With r²SCAN, we obtain for an O atom (bonded to 2 Ga and 1 Zn; to 3 Ga without the defect; 1.59 Å from the defect) at an O vacancy (charge +2; the missing O was bonded to 1 Ga and 2 Zn; nearest metals Zn at 2.0 Å, Ga at 2.0 Å, Zn at 2.2 Å, Ga at 3.2 Å and Zn at 3.2 Å) in Ga-Zn-O in the amorphous phase (Ga:Zn at. ratio 1:2) (remark: such values missed their lab check; a learned potential made the glass; includes a lasting rearrangement of the glass) a ¹⁷O quadrupole coupling C_Q (eQV_zz/h) of 5.96 MHz and an asymmetry ηQ of the quadrupole coupling tensor of 0.80.